DFT results

At the DFT-r2SCAN level, Ca4Al2Si2O11 (C2, no. 5) shows a magnetic moment of 0.0 μB per atom.
At the r2SCAN+U level, Sr4Mn3O10 (Cmce, no. 64) shows a magnetic moment of 0.0 μB per atom.
According to r2SCAN+rVV10, Sc4SbTe4 (I4/m, no. 87) has a magnetic moment of 0.0 μB per atom.
According to r2SCAN+rVV10, Sc4SnS2 (I41/amd, no. 141) has a magnetic moment of 0.0 μB per atom.